formula  functional  work of separation [J/m2]  shortest interfacial contact distance [angstrom]  interfacial dipole shift [eV]
Fm-3m KCl(100) on Fm-3m CsH(100), fit 2  r²SCAN+rVV10  0.162  3.02  0.177